VCoB₃ (vanadium cobalt boride) (Cmcm), (010) surface, non-spin-polarized
functional: DFT (r2SCAN)
E_surf: 2.73 J/m²

(0001) kagome Sn₂Fe₃ surface (R-3m)
functional: DFT (r2SCAN)
remark: perhaps lowered by a distortion
E_surf: 0.93 J/m²

(010) GaS₂H surface (Pna2₁)
functional: DFT (r2SCAN)
E_surf: 0.27 J/m²

(33-1) Al₂TeS₂ surface (Cc)
functional: DFT (r2SCAN)
E_surf: 0.35 J/m²